DFT results

Task: estimate the DFT (LDA) result for BaSrHfNbO₆ (F4̄3m, No. 216).
Answer: density of states N(E) averaged over approximately E_F ± 0.2 eV 0.219 states/eV per atom